Calculated properties

2H-CuYO2
functional: PBE
remark: without LO-TO splitting
highest zone-center phonon frequency: 701 cm⁻¹

Pt5Si6 (No. 15), 6 GPa
functional: RPBE
density of states within about 0.4 eV of the Fermi level: 0.314 states/eV per atom

ordered SrHf0.5Ti0.5O3 (No. 83)
functional: PBE+U
mean electron effective mass: 0.65 electron masses

arsenic triselenide (As2Se3), isolated sheet
functional: PBE
ionization potential: 4.96 eV